First-principles data

Compound; Space group; System; Theory; Remark; Result
rhombohedral NbCoCa2O6; R-3; temperature: 300; r2SCAN+U; -; "phonon thermal conductivity κph in the direction where it is highest, from the Boltzmann equation with r2SCAN+U at room temperature 3.01 W/m-K; average lattice thermal conductivity of the isotopically pure crystal at room temperature (BTE, r2SCAN+U) 2.93 W/m-K; average frequency-normalised phonon broadening at room temperature at the r2SCAN+U level 4.0 %; relative coherence contribution to the lattice thermal conductivity at room temperature (r2SCAN+U) 22 %; four-phonon scattering fraction for heat-carrying modes at room temperature from the Boltzmann transport equation with r2SCAN+U 23 %; thermal-conductivity-weighted median phonon mean free path Λ50 at room temperature (Boltzmann transport, r2SCAN with Hubbard U) 1.8 nm"
MnF4; I-42d; temperature: 300; r2SCAN+U; without scattering by spins; "phonon thermal conductivity κph in the direction where it is highest, from the Boltzmann equation with r2SCAN+U at room temperature 0.63 W/m-K; average lattice thermal conductivity of the isotopically pure crystal at room temperature (BTE, r2SCAN+U) 0.52 W/m-K; lattice thermal conductivity along the a axis at room temperature from the Boltzmann transport equation with r2SCAN+U 0.47 W/m-K; b-axis κL at room temperature from the phonon BTE with r2SCAN+U 0.47 W/m-K; κph ∥ c (300 K, BTE, r2SCAN with Hubbard U) 0.63 W/m-K"